DFT results

| Formula | Symmetry | System | Functional | Remark | Surface energy [J/m^2] |
|---|---|---|---|---|---|
| GeHf₂ | I4/mcm | (112) slab | DFT-r2SCAN | - | 2.1 |
| Cu2Al2Te3Se | C2 | (20-1) surface | DFT-r2SCAN | - | 0.4 |
| As2S5 | Fdd2 | (111) surface, another cut | r2SCAN+rVV10 | may be polar | 0.3 |
| CaCoN₂Sr | C2/m | (201̄) slab | DFT-r2SCAN | - | 0.6 |
| Cu2GaBS4 | I-4 | (110) surface | DFT-r2SCAN | - | 0.5 |
| full-Heusler Co₂GaMn | - | (210) slab | DFT-r2SCAN | - | 2.1 |
| As₂Mg₂Zn | P3m1 | (0001) slab | r2SCAN+rVV10 | - | 0.8 |
| σ-Ta2Al | P42/mnm | (111) surface | DFT-r2SCAN | - | 2.6 |
| β-K2SO4-type Ba₂O₄Si | - | (010) slab | DFT-r2SCAN | - | 0.8 |
| Cs₂LiNbTe₄ | Fddd | (011) slab | r2SCAN+rVV10 | - | 0.2 |
| S₃Sb₂ | P2₁/c | (010) slab | r2SCAN+rVV10 | - | 0.2 |
| Cu₄Si₃Y | P4/mmm | (112) slab | DFT-r2SCAN | - | 1.4 |
| spinel Al₂CdO₄ | - | (110) slab | DFT-r2SCAN | - | 1.6 |
| tau-B₆Co₂₁Nb₂ | - | (100) slab | DFT-r2SCAN | - | 2.9 |
| Ag₃In₂ | P3̄m1 | (112̄0) slab | DFT-r2SCAN | - | 0.8 |
| AlMn₂ | I4/mmm | (107) slab | DFT-r2SCAN | - | 1.9 |